Q: What does HISS give for the (100) face of F$_3$Li$_2$Rb in Immm, #71 (9.6 Å slab)?
A: The computed E$_g$ (direct) is 8.537 eV.

Task: estimate the MACE-MPA-0 (machine-learned potential) result for Ti2Ni2GeSi in Pmc21.
Answer: volume 13.7 Å3/atom

Task: estimate the HISS result for Cd replacing Al (Cd$_\text{Al}$) (next to 1 Al and 3 Te) in Al$_2$GaTe$_3$ in C2/m, #12 (1-in-12 replacement).
Answer: maximum spin magnetic moment on a single atom 0.210 μB

Q: What does mBEEF give for the (010) face of Ag$_2$BaTe$_2$ in Pnma, #62 (6.9 Å slab)?
A: The VBM depth below vacuum is 4.29 eV.

Q: What does r²SCAN give for B$_2$FeNi$_2$Pd in Fmm2, #42?
A: The volume is 9.6 Å3/atom.

Task: estimate the GGA-PBEsol result for B replacing Ge (B$_\text{Ge}$) in orthorhombic Cu$_2$GeSe$_3$ (1-in-5 replacement) (remark: doubtful: it relaxed to a cell whose proportions differ from the given one's by over 8%).
Answer: density of states within about 0.4 eV of the Fermi energy 0.258 states/eV per atom

Q: What does HSE give for the (010) face of PbTe$_2$ in Pnnm, #58 (11.8 Å slab)?
A: The computed energy band gap is 0.38 eV.

Q: What does PBEsol+D3 give for Ga substituting for Zn (site 1 of 2) in CdZn2Se3 in P3m1 (1 in 8) (remark: doubtful: it includes the strain energy of another functional's geometry)?
A: The substitutional energy is 0.95 eV.

Task: estimate the r²SCAN result for a nanosheet of Se$_6$Sn$_2$V in R$\bar{3}$, #148 (layer count 2) (remark: not the ground state; doubtful).
Answer: density of states within about 0.2 eV of the Fermi energy 0.271 states/eV per atom

Q: What does r²SCAN give for Cr3CAs in Cmcm (remark: not the ground state)?
A: The unit-cell parameter a is 3.146 Å, the b is 10.02 Å, the unit cell dimension c is 7.452 Å, the density ρ is 6.868 g/cm3, the mean NN distance is 2.091 Å and the separation of the closest pair of atoms is 1.940 Å.

Q: What does r²SCAN give for Zn replacing Ga (Zn$_\text{Ga}$) in Cu$_2$Ga$_2$S$_3$Te in C2, #5 (1-in-8 replacement)?
A: The substitutional energy is 0.19 eV.

Task: estimate the r2SCAN+rVV10 result for a neutral S vacancy (V$_\text{S}$) in Ag$_2$RaS$_4$Sn in I222, #23 (32-atom supercell, elemental reference states).
Answer: formation energy E$_f$ 1.87 eV

Q: What does vdW-DF-cx give for Sb replacing Sn (Sb$_\text{Sn}$) (site 1 of 2) in GeSn in P$\bar{4}$m2, #115 (1-in-16 replacement)?
A: The density of states within about 0.4 eV of the Fermi energy is 0.168 states/eV per atom.

Task: estimate the HSE result for the (0001) face of AgCo$_2$Sn$_4$ in R$\bar{3}$m, #166 (9.0 Å slab) (remark: doubtful).
Answer: density of states within about 0.2 eV of the Fermi energy 0.426 states/eV per atom

Task: estimate the HSE result for GaMg$_2$SnSr$_2$ in P2$_1$/m, #11.
Answer: density of states within about 0.4 eV of the Fermi energy 0.364 states/eV per atom

Task: estimate the r²SCAN result for the (100) face of Cd$_2$HgS$_3$ in Cmc2$_1$, #36 (6.2 Å slab).
Answer: VBM depth below vacuum 6.10 eV